Calculated properties

According to r2SCAN, ILaO (R-3m) has a heat of formation of -2.94 eV atom⁻¹.

At the r2SCAN level, La6Ce3N10 (Cm) shows a heat of formation of -1.55 eV atom⁻¹.

At the r2SCAN+U level, the (100) surface of Mg2FeTa2O8 (C2/c) shows a cation-site H2O adsorption energy of -0.93 eV, a cation-site NH3 adsorption energy of -1.02 eV and a H2O adsorption energy minus NH3 adsorption energy on a metal/metalloid cation of 0.10 eV.

According to HSE06, BaGeAs2 (I-42d) has a theoretical electronic band gap of 0.60 eV.

At the r2SCAN level, a (10-13)-oriented As5Co2Mn3 surface (P63/mmc) shows a surface energy γ of 1.11 J/m2.

At the r2SCAN level, K2O7Ti3 (P21/m) shows a net magnetic moment μ of 0.00 μB/atom.

At the r2SCAN level, Hf4LiO39ScZr15 (P1) shows a formation energy ΔEcp relative to the most competing phases of 38 meV/atom.

At the r2SCAN level, LuY2Ni (Pnma) shows a heat of formation of -0.21 eV atom⁻¹.